Simulation summary

r2SCAN+rVV10 run on K2NaFeO3 (space group Cmme), Br-for-O substitution (BrO) (next to 1 Fe), on 1 of 12 sublattice sites finished: net spin moment of the cell = 1 μB, largest spin moment on one atom = 3.690 μB
r2SCAN+rVV10 run on MnS2O6F2 (space group P-3), neutral antisite Mn on the S sublattice (MnS), 33-atom host supercell finished: net spin moment of the cell = 16 μB, largest spin moment on one atom = 4.036 μB
r2SCAN run on Hg3SeTe2 (space group P3m1), Sb-for-Te substitution (SbTe) (site 3 of 4), on 1 of 16 sublattice sites (remark: doubtful: the moment doesn't fit the electron count, so bands are partly filled on this k-mesh) finished: net spin moment of the cell = 0.770 μB, largest spin moment on one atom = 0.127 μB
PBEsol run on CsCu2Cl2I (space group P2_1/m), neutral I interstitial (I_{i}), 24-atom host supercell finished: net spin moment of the cell = 0.989 μB, largest spin moment on one atom = 0.210 μB
PBEsol run on sanmartinite (ZnWO4), Mo-for-Zn substitution (MoZn), on 1 of 4 sublattice sites (remark: doubtful: the moment doesn't fit the electron count, so bands are partly filled on this k-mesh) finished: net spin moment of the cell = 2.463 μB, largest spin moment on one atom = 1.348 μB
HLE17 run on KF (space group Pm-3m), O substituting for F, 1 in 16 finished: net spin moment of the cell = 1 μB, largest spin moment on one atom = 0.785 μB
r2SCAN run on CsB3H8 (space group Cmcm), neutral B-site vacancy (VB) (3-fold site), 72-atom host supercell finished: net spin moment of the cell = 1.001 μB, largest spin moment on one atom = 0.214 μB
PBEsol run on orthorhombic MgSiN2 (space group Pna2_1), vanadium-for-Si substitution, on 1 of 8 sublattice sites finished: net spin moment of the cell = 1 μB, largest spin moment on one atom = 0.754 μB
SCAN+rVV10 run on H8CdC4N6S4 (space group P-1), neutral C vacancy (2-fold site), 46-atom cell finished: net spin moment of the cell = 2 μB, largest spin moment on one atom = 0.741 μB
HSE03 run on InGaSe2 (space group P3m1), Br-for-Se substitution (BrSe) (site 4 of 4), on 1 of 16 sublattice sites (remark: doubtful) finished: net spin moment of the cell = 0.000 μB, largest spin moment on one atom = 0.000 μB
r2SCAN+rVV10 run on MnGa2S2Se2 (space group P1), neutral S interstitial (S_{i}), 35-atom host supercell finished: net spin moment of the cell = 25 μB, largest spin moment on one atom = 4.440 μB
PBEsol run on delafossite ScCuO2 (space group R-3m), Pt-for-Sc substitution (PtSc), on 1 of 7 sublattice sites finished: net spin moment of the cell = 0.999 μB, largest spin moment on one atom = 0.535 μB
PBEsol run on BaH4O2I2 (space group C2/c), Te-for-I substitution (TeI), on 1 of 8 sublattice sites finished: net spin moment of the cell = 1 μB, largest spin moment on one atom = 0.346 μB
PBEsol run on orthorhombic perovskite LaInO3, Ca-for-La substitution (CaLa), on 1 of 8 sublattice sites (remark: doubtful: the moment doesn't fit the electron count, so bands are partly filled on this k-mesh) finished: net spin moment of the cell = 0.669 μB, largest spin moment on one atom = 0.040 μB
r2SCAN run on NaSnGaF6 (space group P312), neutral Cu in an interstitial position (Cu_{i}), 27-atom host supercell finished: net spin moment of the cell = 1 μB, largest spin moment on one atom = 0.449 μB
RS-DDH run on LiZnPO4 (space group I-4), Sn-for-P substitution (SnP), on 1 of 5 sublattice sites finished: net spin moment of the cell = 1 μB, largest spin moment on one atom = 0.218 μB